First-principles data

When Ni3GeS4 [Pc] is calculated with LDA (remark: doubtful: it includes the strain energy of another functional's geometry), the energy per atom referenced to the I4̄2m atomic arrangement is 24.01 meV/atom.
When Cl2 Cr1 F1 [Immm, #71] is calculated with TASK (remark: doubtful), the CBM effective mass is 1.12 m0.